First-principles data

DFT (r2SCAN) predicts that V$_{18}$Cu$_2$NiP$_3$ (#143) has a density of 6.638 g/cm³, a mean distance to the nearest neighbour of 2.360 Å, a lattice constant a of 6.567 Å, a lattice constant c of 8.007 Å, a mean distance from Ni to its 12 nearest neighbours of 2.632 Å and a mean distance from Cu to its 12 nearest neighbours of 2.614 Å.